First-principles data

With PBEsol+DMFT, we obtain for Sc₂NbZn [P4/mmm, no. 123] a largest lasting moment of a d shell in the paramagnet of 0.147 μB, a largest instantaneous moment of a d shell of 1.803 μB and a mass enhancement of the quasiparticles of 1.053.